Calculated properties

Formula; System; Method; Remark; Core-level O 1s binding-energy shift (relative to its element's mean in the defect-free film) [eV]
amorphous In-Zn oxide (In:Zn = 2:1); O atom (neighbours Zn at 2.07 Å (which has 4 O), In at 2.14 Å (6 O), In at 2.18 Å (5 O), In at 2.25 Å (5 O)), defect-free, quenched sample 3; LAK ΔSCF on r2SCAN geometries; "not checked against measurements; a learned potential made the glass"; 0.36